Calculated properties

With r2SCAN, we obtain for a neutral Ni vacancy in EuNiGe3 in I4mm, No. 107 (25 atoms per supercell, pure elements as reference) a defect formation enthalpy ΔHf of 1.72 eV.

Calculations on the (010) face of LaPbO2Cl in P2_1/m, No. 11 (8.2 Å thick layer) with HSE06 yield a calculated energy band gap of 4.07 eV.